a mean-field microkinetic model on rev-vdW-DF2 (worse than guessing on published processes) predicts that thermal ALD of MoSi2 on Si-terminated hexagonal MoSi2(10-11) from MoOCl4, then SiH3N(CH3)2 (doses: 10 Pa for 2 s then 100 Pa for 10 s, with 5 s purges) (remark: this model missed its lab check; some by-products' volatility is assumed; saturation is unsure, as dense layers rebuild the surface; no growth of MoSi2, with solid C favoured; that may be false, as this functional puts deposition too far uphill; the amount may depend on the film's assumed reach; not yet steady) has a net GPC (Mo, 200 °C) of 0.00 atoms/nm² and a net GPC (Si, 200 °C) of 0.023 atoms/nm².
a mean-field microkinetic model on rev-vdW-DF2 (worse than guessing on published processes) predicts that the Mo$_5$Si$_3$ film grown by thermal ALD from sequential MoCl$_5$ and SiH$_2$Cl$_2$ exposures, in that order, on Si-terminated Mo$_5$Si$_3$(110) (doses: 10 Pa for 2 s then 100 Pa for 10 s, with 5 s purges) (remark: this model missed its lab check; some by-products' volatility is assumed; no growth of Mo5Si3; that may be false, as this functional puts deposition too far uphill; the amount may depend on the film's assumed reach) has a net GPC (Mo, 200 °C) of 0.00 atoms/nm², a net GPC (Si, 200 °C) of 0.00 atoms/nm², a net GPC (Mo, 300 °C) of 0.00 atoms/nm², a net GPC (Si, 300 °C) of 0.00 atoms/nm², a net GPC (Mo, 400 °C) of 0.00 atoms/nm² and a net GPC (Si, 400 °C) of 0.00 atoms/nm².
a mean-field microkinetic model on rev-vdW-DF2 (worse than guessing on published processes) gives thermal ALD of Mo on Mo(111) from MoCl4, then Si2H6 (doses: 10 Pa for 2 s then 100 Pa for 10 s, with 5 s purges) (remark: this model missed its lab check; some by-products' volatility is assumed; by-products leave only because the model's crowding weakens their binding; self-limited growth, with solid MoSi2 favoured; the cycles swing, perhaps falsely, and their mean is taken) a net GPC (Mo, 200 °C) of 0.17 atoms/nm².